Simulation summary

Formula & Space group & System & Functional & Remark & Mn local moment for q = -2 (PAW sphere) [μB] & Mn local moment for q = -3 (PAW sphere) [μB] \\
\hline
cristobalite-like GeSe$_{2}$ & I$\bar{4}$2d & interstitial manganese atom (Mn$_{i}$) & r²SCAN+rVV10 & a lower state may be missing & 4.24 & 3.97 \\